Calculations on a Li_Sr center in TiSrO₃ in P4mm with DD-RSH-CAM (remark: By its imaginary polar vibration the perfect crystal would distort at 0 K, and these numbers are for the undistorted form) yield a (+1/−1) level relative to the valence band maximum of 1.07 eV and a (+1/−1) level's depth below the conduction band minimum of 3.25 eV.

With r²SCAN+U, we obtain for the (100) facet of V₄SrO₉ in P4/n (outermost layer O, subsurface VO) a γ_surf of 1.0 J m⁻².

With HSE06, we obtain for a Sᵢ center in Tl₃BS₃ in P2₁/m a (0/−2) level relative to the valence band maximum of 1.19 eV and a (0/−2) level's depth below the conduction band minimum of 0.57 eV.

Calculations on the (0001) facet of Sr₂CaP₂O₈ in R-3m (outermost layer Sr, subsurface 3 O) with r²SCAN yield a γ_surf of 0.6 J m⁻².

With HSE06, we obtain for the (132) surface of MgCd2Se3 in Imm2 (ending in MgCd2Se3 over MgCd2Se3, from the bulk band edges) an E_vac − E_CBM of 4.3 eV.

With r²SCAN+rVV10, we obtain for a statistically disordered mixed crystal of Mo₀.₅W₀.₅S₂ in P6₃/mmc an E_f of -1.0 eV/atom.

Calculations on the (100) surface of Ag2HgGeTe2Se2 in C2 (ending in Ag over Te, from the bulk band edges) with r²SCAN+rVV10 yield an E_vac − E_CBM of 4.7 eV.

With r²SCAN, we obtain for the (112) facet of WCuBa₂O₆ in I4/mmm (outermost layer half a plane of O, subsurface O) a γ_surf of 0.9 J m⁻².

Calculations on a Tl_Pb center in PbNa₂I₄ in Cmmm with r²SCAN+rVV10 with HSE06 band edges yield a number of singly occupied orbitals in the +1 charge state of 0.00, a number of singly occupied orbitals in the 0 charge state of 1 and a number of singly occupied orbitals in the -1 charge state of 0.00.

Calculations on a N_Si center in beta-MoSi₂ (in the growth environment that most promotes this defect) with r²SCAN with HSE06 band edges yield a defect formation energy at the valence band maximum (q = -1) of 4.20 eV and a defect formation energy at the valence band maximum (q = -3) of 4.81 eV.

Calculations on the (001) surface of KNd2CuS4 in Cmcm (ending in half a plane of KCuS over S, from the bulk band edges) with r²SCAN (remark: 4f levels left out) yield an IP of 4.8 eV.

With r²SCAN, we obtain for the (111) surface of RhSn in P213 (ending in Sn over Rh and, on the other side, ending in 3 Rh over 3 Sn) a surface energy γ̄ (mean of top and bottom surfaces) of 1.31 J m⁻² and a mean direction-averaged surface stress (tensile positive) of 1.3 N/m.

With r²SCAN with HSE06 band edges, we obtain for a Hᵢ center in La₄SiO₈ in Pnma (in the growth environment that most promotes this defect) a formation energy ΔEf with the Fermi level at the center of the bandgap of 1.05 eV.

With r²SCAN+rVV10, we obtain for RuMnSe₂ in P-4m2 an E_f of -0.4 eV/atom.

Calculations on SnGaIBr₄ in C2/m with r²SCAN+rVV10 yield an E_hull of 60 meV/atom, a cohesive energy Ec of 2.74 eV/atom, a ρ of 3.47 g/cc and a SOC-corrected formation energy of -0.754 eV/atom.

Calculations on a neutral V_S center in 3R-MoSeS in R3m (at the S-rich extreme) with r²SCAN+rVV10 yield a defect formation enthalpy ΔHf of 3.3 eV.